Computed values

The reaction MoF6 → MoF5* + F* on hydroxyl-covered wurtzite ZnO(0001) (bridging OH coverage 5.6 nm⁻²) (1.08 nm² cell) was studied in r2SCAN+rVV10 (remark: other bonds change too; the polar slab has an unscreened field), where its q$_{B}$(reacting Zn, TS) from Bader charge analysis equals 1.37 e, its q$_{B}$(reacting O, TS) from Bader charge analysis equals -0.90 e, its q$_{B}$(reacting Mo, TS) from Bader charge analysis equals 3.08 e and its q$_{B}$(reacting F, TS) from Bader charge analysis equals -0.78 e.
Within r2SCAN+rVV10, the reaction MoF6 → MoF4* + F* + F* (in which further bonds part too) on Ta(110) (clean surface) (1.23 nm² cell) (remark: this method missed its lab check on barriers; a higher saddle may lie on the way; a lower path may exist; from a constrained structure, not a true saddle; its electronic state is in doubt; other bonds change too; the adsorbed molecule has a nearly broken bond; the path was followed in a higher electronic state) is found to have an activation energy E$_{a}$ referenced to the adsorbed state of 0.01 eV.
The reaction Ru(tmm)(CO)3 → Ru(tmm)(CO)2* + CO (Ru(tmm)(CO)3 = tricarbonyl(trimethylenemethane)ruthenium) on Si$_{0.5}$Ge$_{0.5}$(100) surface in which each Si–Ge dimer has OH on Si and H on Ge, with the OH alternating between the two sides of the row (1.22 nm² cell, gas at 10 Pa) was studied in transition-state theory on optB88-vdW//r2SCAN+rVV10 (remark: r2SCAN+rVV10 missed its lab check on sticking probabilities; one random arrangement of the alloy; with estimated vibrations), where its log10 of the net rate per site in s⁻¹ at 150 °C, ignoring competing reactions equals -12.4, its log10 of the net rate per site in s⁻¹ at 250 °C, ignoring competing reactions equals -10.3, its log10 of the net rate per site in s⁻¹ at 350 °C, ignoring competing reactions equals -8.9 and its log10 of the net rate per site in s⁻¹ at 450 °C, ignoring competing reactions equals -7.9.
Within transition-state theory on rev-vdW-DF2//r2SCAN+rVV10, the reaction [C4H7O]* + Hf(NMe2)4 → NMe2* + [C4H7O]Hf(NMe2)3* (Hf(NMe2)4 = tetrakis(dimethylamido)hafnium) at a full inhibitor layer of butanal (bound by butanal → C4H7O* + ½ H2; 5.4 per nm²) on Pt(111) (clean surface) (1.67 nm² cell, gas at 10 Pa) (remark: not checked against measurements; a structure isn't fully relaxed; from a constrained structure, not a true saddle; the final products' energy is unknown; the reference layer relaxed to a lower form; with estimated vibrations) is found to have a log10 of the net rate per site in s⁻¹ at 150 °C, ignoring competing reactions of -41.1, a log10 of the net rate per site in s⁻¹ at 250 °C, ignoring competing reactions of -34.4 and a log10 of the net rate per site in s⁻¹ at 350 °C, ignoring competing reactions of -29.9.
Within r2SCAN+rVV10, the reaction [C4H3S]* + Mo(CO)6 → [C4H3S]Mo(CO)5* + CO at a full inhibitor layer of thiophene (bound by thiophene → C4H3S* + ½ H2; 3.9 per nm²), less one molecule per cell, on bare (100) face of TiN (1.78 nm² cell) (remark: not checked against measurements; from a constrained structure, not a true saddle) is found to have a transition-state energy relative to the separated reactants of 0.73 eV and an activation energy E$_{a}$ referenced to the adsorbed state of 1.83 eV.
Within transition-state theory on r2SCAN+rVV10, tris(cyclopentadienyl)lanthanum adsorbed on a full inhibitor layer of aniline (bound by aniline + OH* → C6H6N* + H2O; 4.2 per nm²), less one molecule per cell, on amorphous HfO$_{2}$ surface with an OH density of 6.7 nm⁻² (1.19 nm² cell, gas at 10 Pa) (remark: not checked against measurements; one patch of a glass that a learned potential made; with estimated vibrations) is found to have a lg θ$_{eq}$ for molecular adsorption at 250 °C, with no reactions considered of -4.9.
Within transition-state theory on r2SCAN+rVV10, bis(2,4-dimethylpentadienyl)ruthenium adsorbed on a full inhibitor layer of butanethiol (bound by BuSH → C4H9S* + ½ H2; 6.1 per nm²), less one molecule per cell, on bare Cu(111) (1.48 nm² cell, gas at 10 Pa) (remark: not checked against measurements; with estimated vibrations) is found to have a lg θ$_{eq}$ for molecular adsorption at 250 °C, with no reactions considered of -9.9.
Within HSE06-D3(BJ)//r2SCAN+rVV10, the reaction [C4H9S]* + Ru(tmm)(CO)3 → [C4H9S]Ru(tmm)(CO)2* + CO (Ru(tmm)(CO)3 = tricarbonyl(trimethylenemethane)ruthenium) at a full inhibitor layer of butanethiol (bound by BuSH + NH2* → C4H9S* + NH3; 3.4 per nm²), less one molecule per cell, on Si(100)-(2×1):NH$_{2}$,H (one pair per dimer, NH$_{2}$ confined to one side of the dimer row) (1.18 nm² cell) (remark: not checked against measurements) is found to have an energy change of reaction from isolated reactants to adsorbed products of 0.90 eV.
The reaction Ru(tmm)(CO)3 → Ru(tmm)(CO)2* + CO* (with further changes of bonds; Ru(tmm)(CO)3 = tricarbonyl(trimethylenemethane)ruthenium) on clean CoSi$_{2}$(111) terminated by a Si-Co-Si trilayer (1.10 nm² cell) was studied in rev-vdW-DF2//r2SCAN+rVV10 (remark: not checked against measurements; other bonds change too), where its energy change of reaction from isolated reactants to adsorbed products equals -2.47 eV.
Within transition-state theory on r2SCAN+rVV10, MoF6 adsorbed on a full inhibitor layer of (dimethylamino)trimethylsilane (bound by SiMe3(NMe2) → SiC5H14N* + ½ H2; 2.0 per nm²), less one molecule per cell, on W(110) (clean surface) (1.48 nm² cell, gas at 10 Pa) (remark: not checked against measurements; with estimated vibrations) is found to have a lg θ$_{eq}$ for molecular adsorption at 400 °C, with no reactions considered of 0.0.
Tricarbonyl(trimethylenemethane)ruthenium adsorbed on a full inhibitor layer of (dimethylamino)trimethylsilane (bound by SiMe3(NMe2) + H* → SiC3H9* + C2H7N; 2.3 per nm²), less one molecule per cell, on hydroxylated rutile SnO$_{2}$(110), with 4.7 terminal OH and 4.7 bridging OH per nm² (1.29 nm² cell) was studied in transition-state theory on optB88-vdW//r2SCAN+rVV10 (remark: not checked against measurements; sensitive to the slab's thickness; with estimated vibrations), where its molecular desorption activation energy from the local Arrhenius slope at 250 °C equals 0.77 eV, its 150 °C rate constant for desorption as the intact molecule, as log10(k/s⁻¹) equals 8.4, its 250 °C rate constant for desorption as the intact molecule, as log10(k/s⁻¹) equals 10.2 and its 350 °C rate constant for desorption as the intact molecule, as log10(k/s⁻¹) equals 11.3.
Within transition-state theory on r2SCAN+rVV10, HfCl4 adsorbed on a full inhibitor layer of butanethiol (bound by BuSH → C4H9S* + ½ H2; 7.0 per nm²), less one molecule per cell, on bare Rh(111) (0.99 nm² cell, gas at 10 Pa) (remark: not checked against measurements; r2SCAN+rVV10's magnetism here may be an artefact; the reference layer relaxed to a lower form; with estimated vibrations) is found to have a lg θ$_{eq}$ for molecular adsorption at 250 °C, with no reactions considered of -9.8.
The reaction Mo(PhEt)2 → Mo(PhEt)* + PhEt (Mo(PhEt)2 = bis(ethylbenzene)molybdenum) on OH/NH-covered β-Si$_{3}$N$_{4}$(0001), with 6.0 OH nm⁻² and 6.0 NH nm⁻² (1.50 nm² cell) was studied in r2SCAN+rVV10 (remark: the slab has a lower form), where its lower bound on the imaginary frequency along the reaction coordinate at the transition state equals 67 cm^-1.
Within transition-state theory on rev-vdW-DF2//r2SCAN+rVV10, the reaction Ru(EtCp)(dmpd) → C14H19Ru* + H* (by C-H scission, with the H going to the surface's N; Ru(EtCp)(dmpd) = (2,4-dimethylpentadienyl)(ethylcyclopentadienyl)ruthenium) on distorted bare cubic TaN(100) surface (1.54 nm² cell, gas at 10 Pa) (remark: this method missed its lab check on sticking probabilities; a higher saddle may lie on the way; a structure isn't fully relaxed; crowded by its periodic images; its electronic state is in doubt; the adsorbed molecule has a nearly broken bond; the ideal slab's distortion is peculiar to this cell; with estimated vibrations) is found to have a common logarithm of the forward reaction rate coefficient (per second, from the adsorbed state) at 250 °C of -4.9.
Mo(C6H6)2 adsorbed on a-MoO$_{3}$ surface (4.1 OH nm⁻²) representing the native oxide of molybdenum (1.46 nm² cell) was studied in transition-state theory on rev-vdW-DF2//r2SCAN+rVV10 (remark: not checked against measurements; a structure isn't fully relaxed; one patch of a glass that a learned potential made), where its molecular desorption activation energy from the local Arrhenius slope at 250 °C equals 1.85 eV, its 150 °C rate constant for desorption as the intact molecule, as log10(k/s⁻¹) equals -4.5, its 250 °C rate constant for desorption as the intact molecule, as log10(k/s⁻¹) equals -0.3, its 350 °C rate constant for desorption as the intact molecule, as log10(k/s⁻¹) equals 2.5 and its 450 °C rate constant for desorption as the intact molecule, as log10(k/s⁻¹) equals 4.6.
Within r2SCAN+rVV10, bis(ethylcyclopentadienyl)ruthenium adsorbed on a full inhibitor layer of (tert-butyl)(dimethylamino)dimethylsilane (bound by SiMe2(tBu)(NMe2) + H* → SiC6H15* + C2H7N; 2.1 per nm²) on amorphous SiO2 with 4.1 OH per nm² (1.45 nm² cell) (remark: not checked against measurements; one patch of a glass that a learned potential made; the slab has a lower form) is found to have an adsorption energy for molecular (undissociated) adsorption, negative if favorable of -0.81 eV.
The initial uptake of triisobutylaluminium with no inhibitor on bare Cu(111) versus methylated amorphous SiO$_{2}$ (a model of SiOCH), with 2.8 Si-CH$_{3}$ and 1.4 OH per nm² (precursor at 10 Pa) was studied in transition-state theory on rev-vdW-DF2//r2SCAN+rVV10 (no better than guessing on published processes) (remark: this method missed its lab check on sticking probabilities; first steps on ideal surfaces, not a film's selectivity; one patch of a glass that a learned potential made; the limits are for a further step that takes 1 s or no time; the slab may have a lower form; this approach missed its lab check on selectivity; uptake on Cu(111) may be too high), where its lower bound on the uptake rate on Cu(111) relative to that on SiOCH at 350 °C, as log10 equals -1.1 and its upper estimate of log10 of the uptake rate on Cu(111) relative to SiOCH at 350 °C equals 0.2.
Within RPBE//r2SCAN+rVV10, the reaction Mn(EtCp)2 → Mn(EtCp)* + EtCp* (Mn(EtCp)2 = bis(ethylcyclopentadienyl)manganese) on Ru(0001) (clean surface) (1.01 nm² cell) (remark: r2SCAN+rVV10 missed its lab check on barriers; from a constrained structure, not a true saddle; the gas's spin state is unsure) is found to have a transition-state energy relative to the separated reactants of -0.06 eV.
Within transition-state theory on ωB97M-V//r2SCAN+rVV10, the reaction O-H* + HfCl4 → O-HfCl3* + HCl at a full inhibitor layer of trimethoxy(propyl)silane (bound by Si(nPr)(OMe)3 + H* → SiC5H13O2* + CH4O; 2.0 per nm²) on amorphous TiO$_{2}$ surface with an OH density of 4.1 nm⁻² (1.46 nm² cell, gas at 10 Pa) (remark: not checked against measurements; from a constrained structure, not a true saddle; one patch of a glass that a learned potential made; the rate leaves out the wait in a deeper state, so may be far too fast; the top may be a constrained point on the way into the layer; with estimated vibrations) is found to have a log10 of the net rate per site in s⁻¹ at 350 °C, ignoring competing reactions of 4.0.
The reaction SiMe3(NMe2) → SiMe3* + NMe2* (SiMe3(NMe2) = (dimethylamino)trimethylsilane) on bare β-Mo2N(001) (1.44 nm² cell, gas at 10 Pa) was studied in transition-state theory on optB88-vdW//r2SCAN+rVV10 (remark: r2SCAN+rVV10 missed its lab check on sticking probabilities; its electronic state is in doubt; r2SCAN+rVV10's magnetism here may be an artefact; the path was followed in a higher electronic state; the product can fall back, so it assumes a further step that takes 1 s; the slab has a lower form; with estimated vibrations), where its log10 of the net rate per site in s⁻¹ at 150 °C, ignoring competing reactions equals -2.3, its log10 of the net rate per site in s⁻¹ at 250 °C, ignoring competing reactions equals -4.2, its log10 of the net rate per site in s⁻¹ at 350 °C, ignoring competing reactions equals -6.1 and its log10 of the net rate per site in s⁻¹ at 450 °C, ignoring competing reactions equals -7.5.
Within transition-state theory on rev-vdW-DF2//r2SCAN+rVV10, H2O adsorbed on a full inhibitor layer of pyridine (bound by pyridine → C5H4N* + H*; 3.8 per nm²) on bare C54 TiSi$_{2}$(001) surface (1.57 nm² cell) (remark: r2SCAN+rVV10 missed its lab check on layers' densities and losses; the slab has a lower form) is found to have a 150 °C rate constant for desorption as the intact molecule, as log10(k/s⁻¹) of 12.7.
Within transition-state theory on rev-vdW-DF2//r2SCAN+rVV10, bis(dimethylamino)dimethylsilane adsorbed on w-CoO(0001) with a bridging OH density of 5.7 × 10¹⁴ cm⁻² (Co native oxide model) (1.40 nm² cell, gas at 10 Pa) (remark: not checked against measurements; includes a rearrangement of the surface; this method nearly closes the oxide's gap) is found to have a lg θ$_{eq}$ for molecular adsorption at 250 °C, with no reactions considered of -11.9.
The reaction O-H* + Ru(cymene)(chd) → O-Ru(chd)(cymene·H)* (Ru(cymene)(chd) = (1,3-cyclohexadiene)(p-cymene)ruthenium) on amorphous Ta$_{2}$O$_{5}$ surface with an OH density of 4.7 nm⁻² (1.27 nm² cell) was studied in ωB97M-V//r2SCAN+rVV10 (remark: r2SCAN+rVV10 missed its lab check on barriers; a lower path may exist; one patch of a glass that a learned potential made; the slab has a lower form), where its activation energy E$_{a}$ referenced to the adsorbed state equals 1.79 eV and its transition-state energy relative to the separated reactants equals 0.16 eV.
Within r2SCAN+rVV10, the reaction O-H* + Ru(EtCp)2 → O-Ru(EtCp)* + EtCpH (Ru(EtCp)2 = bis(ethylcyclopentadienyl)ruthenium) on disordered RuO$_{2}$ layer on Ru(0001), with 3.8 OH per nm² (a model of ruthenium's native oxide) (1.57 nm² cell) (remark: one patch of a glass that a learned potential made) is found to have a q$_{B}$(reacting O, TS) from Bader charge analysis of -1.01 e, a q$_{B}$(reacting H, TS) from Bader charge analysis of 0.38 e and a q$_{B}$(reacting Ru, TS) from Bader charge analysis of 0.83 e.
Within transition-state theory on optB88-vdW//r2SCAN+rVV10, the reaction [C4H7O]* + MoCl5 → Cl* + [C4H7O]MoCl4* at a full inhibitor layer of butanal (bound by butanal → C4H7O* + ½ H2; 6.1 per nm²) on Co(0001) (clean surface) (1.47 nm² cell, gas at 10 Pa) (remark: not checked against measurements; a structure isn't fully relaxed; an upper limit; from a constrained structure, not a true saddle; the adsorbed precursor is ionized, so this holds only at about one per cell; the top may be a constrained point on the way into the layer; the true top may be higher; with estimated vibrations) is found to have a common logarithm of the forward reaction rate coefficient (per second, from the adsorbed state) at 400 °C of -15.7.
The reaction C2H5O* + H2O → EtOH + OH* at a full inhibitor layer of ethanol (bound by EtOH + OH* → C2H5O* + H2O; 4.5 per nm²) on hydroxylated monoclinic ZrO$_{2}$(-111) with 4.5 bridging OH nm⁻² (1.33 nm² cell, gas at 10 Pa) was studied in transition-state theory on ωB97M-V//r2SCAN+rVV10 (remark: r2SCAN+rVV10 missed its lab check on layers' densities and losses; a lower path may exist), where its E$_{a}$(from adsorbed state, 250 °C) in the Arrhenius rate law equals 0.94 eV, its common logarithm of the forward reaction rate coefficient (per second, from the adsorbed state) at 250 °C equals 3.9, its log10 k$_{r}$ (reverse reaction, k$_{r}$ in s⁻¹) at 250 °C equals 12.9 and its log10 of the reaction probability per impingement at T = 250 °C equals -2.6.
Within r2SCAN+rVV10, the reaction MoO2Cl2 → MoO2Cl* + Cl* at a full inhibitor layer of aniline (bound by aniline → C6H6N* + ½ H2; 3.9 per nm²) on Mo(110), with half a layer of O in threefold hollows (2×1) (1.82 nm² cell) (remark: not checked against measurements; the inhibitors move aside, over an unknown barrier; the top may be a constrained point on the way into the layer) is found to have a transition-state energy relative to the separated reactants of 0.16 eV and an inhibitor-induced shift in transition-state energy (inhibited minus uninhibited surface, each at its best site) of 2.29 eV.
The reaction O-[C6H11]* + HfCl4 → O-HfCl3* + [C6H11]Cl at a full inhibitor layer of 3-hexyne (bound by hexyne + H* → C6H11*; 2.7 per nm²) on a-WO$_{3}$ surface (4.1 OH nm⁻²) representing the native oxide of tungsten (1.46 nm² cell, gas at 10 Pa) was studied in transition-state theory on r2SCAN+rVV10 (remark: not checked against measurements; from a constrained structure, not a true saddle; one patch of a glass that a learned potential made; with estimated vibrations), where its log10 of the pre-exponential factor for the reaction from the adsorbed state in s⁻¹ at 250 °C equals 13.1 and its common logarithm of the forward reaction rate coefficient (per second, from the adsorbed state) at 250 °C equals -5.8.